Within BLYP, magnesium aluminum oxide spinel (remark: the highest of several) is found to have a LO phonon at Γ of 807 cm⁻¹. Within r²SCAN+D4, Cu2CoSnS4 in I-42m (remark: the highest of several in any direction; with PBEsol+U's ε∞) is found to have a LO phonon at Γ of 351 cm⁻¹. K2NiF4-type strontium orthotitanate was studied in r²SCANh (remark: the highest of several in any direction), where its LO phonon at Γ equals 737 cm⁻¹. Within HSEsol, zircon-type LuVO4 in I41/amd (remark: the highest of several in any direction) is found to have a LO phonon at Γ of 1012 cm⁻¹. platinum diselenide in P-3m1, no. 164 was studied in PBE0 (remark: it relaxed far from the starting structure; the highest of several in any direction), where its LO phonon at Γ equals 244 cm⁻¹. Within HSE06+D3, double perovskite Cs2NaFeCl6 in Fm-3m (remark: the highest of several) is found to have a LO phonon at Γ of 310 cm⁻¹. wurtzite CdS in P63mc was studied in r²SCAN+D4 (remark: the highest of several in any direction), where its LO phonon at Γ equals 299 cm⁻¹. Measurements on it find a zone-centre LO phonon of 38 meV (approximate value). scheelite-type barium molybdate was studied in r²SCANh (remark: the highest of several in any direction), where its LO phonon at Γ equals 930 cm⁻¹. beta-caesium sulfate was studied in r²SCAN+rVV10 (remark: the highest of several in any direction), where its LO phonon at Γ equals 1153 cm⁻¹. Within DFT-PBEsol, manganese bismuth telluride in R-3m, no. 166 (remark: the highest of several in any direction) is found to have a LO phonon at Γ of 149 cm⁻¹. cubic double perovskite barium magnesium tungstate was studied in BLYP (remark: the highest of several), where its LO phonon at Γ equals 651 cm⁻¹. delafossite CuGaO2 in R-3m was studied in DFT-PBE (remark: the highest of several in any direction), where its LO phonon at Γ equals 705 cm⁻¹.